Simulation summary

Compound; Functional; Remark; Thermochemical threshold energy at 0 K [eV]
the gas-phase dissociative ionization e⁻ + PtF2 → PtF + F⁺ + 2 e⁻; ωB97M-V//ωB97X-D3(BJ); not checked against measurements; 21.80
the gas-phase dissociative ionization e⁻ + ZnMe2(NHMe2) → ZnMe(NHMe2) + CH3⁺ + 2 e⁻; PBE0-D3(BJ)//ωB97X-D3(BJ); not checked against measurements; 13.05